DFT results

Sr2VO(PO4)2 (Cc) was studied in r2SCAN+U, where its shear modulus of elasticity equals 57 GPa and its Young's modulus equals 144 GPa.

Within DFT-r2SCAN, VNi (No. 123) is found to have an atomic volume of 11.6 Å3/atom.

Within DFT-r2SCAN, Sc6Te2Se(21-30) surface (No. 189) is found to have a surface energy σ of 1.04 J m⁻².

BaNd2Mn2O7 (No. 139) was studied in DFT-r2SCAN, where its atomic volume equals 13.0 Å3/atom.

Ni5Al3(110) surface (No. 65) (without spin polarization) was studied in DFT-r2SCAN, where its work function equals 4.65 eV.

Within DFT-r2SCAN, the (22-1) surface of Li3CuV4O12 (C2) (remark: perhaps lowered by a distortion) is found to have a surface energy σ of 0.68 J m⁻².

Bi3InSe6(11-20) surface (No. 160) was studied in r2SCAN+rVV10, where its surface energy σ equals 0.58 J m⁻².

CoAlF5(100) surface (No. 71) was studied in DFT-r2SCAN, where its surface energy σ equals 0.66 J m⁻².

Within DFT-r2SCAN, TaIrSi (Pnma) is found to have a magnetization M of 0.00 μB per atom.

Within r2SCAN0, β-Ca2SiO4 (No. 14) is found to have a computed VBM–CBM gap of 7.93 eV.

Li6ZnCl8 (No. 225) was studied in DFT-HSE06, where its computed VBM–CBM gap equals 6.05 eV.

Within r2SCAN+rVV10, Au4In3Sn2Sb (No. 156) is found to have an enthalpy of formation of -0.17 eV atom⁻¹.

MnFe3Al (No. 14) was studied in DFT-r2SCAN, where its max. atomic moment equals 3.32 μ_B, its saturation magnetization equals 2.01 T, its absolute spin polarisation at the Fermi level equals 29 % and its energetic preference for ferromagnetism over the lowest-lying alternative ordering equals 70 meV per magnetic atom.

Within r2SCAN+rVV10, the (010) surface of Cd2ZnSe3 (Cmc21) is found to have an IP of 5.95 eV.

Within r2SCAN+rVV10, Nb3MoRu (No. 63) is found to have a magnetization M of 0.00 μB per atom.

BaNb4O6 (No. 123) was studied in PBEsol+DMFT at 600 K with a fixed double counting, where its percentage of magnetic-ion-derived states at the poorer edge of the DMFT gap E_g, reported as 0 if E_g is zero or set by a wide band equals 0.00 %.

Within DFT-HSE06, AlPSe2S2 (No. 16) is found to have a magnetization M of 0.00 μB per atom.

beta-Mg2Si was studied in AFQMC on cohesion (with the RPA's size correction), where its atomisation energy per atom calculated with AFQMC equals 2.829 eV atom⁻¹ and its proportion of the cohesion energy arising from correlation effects equals 42 %.

Within r2SCAN+U with independent particles and HSE06's gap, where absorption reaches 1 per μm, HfV2O6 (Pbcn) (gap: HSE06, wavelength: 589, thickness: 500) (remark: by direct transitions alone, 0.21 eV above the indirect gap) is found to have an E(α = 1 μm⁻¹) of 2.32 eV.

KScSiO4 (No. 62) was studied in DD-RSH-CAM, where its computed minimum direct energy gap less the fundamental gap with the dielectric-dependent range-separated hybrid DD-RSH-CAM equals 0.00 eV.

ErCrF6 (Fm-3m) was studied in DFT-r2SCAN, where its D_calc equals 4.18 g/cm^3 and its ΔE vs. competing phases equals 44 meV atom⁻¹.

CaCo5As3 (No. 63) was studied in DFT-r2SCAN, where its atomic volume equals 14.3 Å3/atom.

Within r2SCAN+rVV10, cristobalite-like GeSe2 (No. 122) is found to have a compression modulus of 23 GPa.

Within DFT-r2SCAN, Mn3Al2B2(151) surface (No. 65) is found to have a work function of 4.47 eV.

Within DFT-r2SCAN, W3Mn3B4 (No. 38) is found to have a compression modulus of 274 GPa.

Li7TaO6 (No. 1) was studied in DFT-HSE06, where its computed VBM–CBM gap equals 6.19 eV.

Within DFT-r2SCAN, NdCdIn2 (No. 123) is found to have an atomic volume of 25.3 Å3/atom.

Sr3VO6 (No. 8) was studied in DFT-HSE06, where its max. atomic moment equals 0.49 μ_B, its saturation magnetization equals 0.00 T and its energetic preference for ferromagnetism over the lowest-lying alternative ordering equals -5 meV per magnetic atom.

Sc3Co2Si3 (No. 63) was studied in DFT-r2SCAN (remark: the magnetic order is undecided), where its max. atomic moment equals 0.85 μ_B, its saturation magnetization equals 0.00 T, its absolute spin polarisation at the Fermi level equals 0.00 % and its energetic preference for ferromagnetism over the lowest-lying alternative ordering equals -4 meV per magnetic atom.

InGeSe (R-3m) was studied in a fit to the RPA's screening (on r2SCAN's bands), where its inverse screening length equals 1.16 Å⁻¹.

U2AsN2 (No. 164) was studied in DFT-r2SCAN, where its enthalpy of formation equals -1.57 eV atom⁻¹.

Sr3As4 (No. 43) was studied in DFT-r2SCAN, where its D_calc equals 4.64 g/cm^3, its ΔE vs. competing phases equals -13 meV atom⁻¹ and its cohesive energy equals 3.56 eV atom⁻¹.